Within DFT (r2SCAN), Sc$_5$Zn$_2$Sn (I4/mcm) is found to have a ρλ along the worst axis of 57.4 ×10⁻¹⁶ Ω m².